First-principles data

At the DFT-r2SCAN level, orthorhombic Mo1 V1 W6 (Cmmm) shows a formation energy per atom of -0.1 eV/atom.
At the DFT-r2SCAN level, orthorhombic Ag2 Y3 (Pbam) shows a formation energy per atom of -0.2 eV/atom.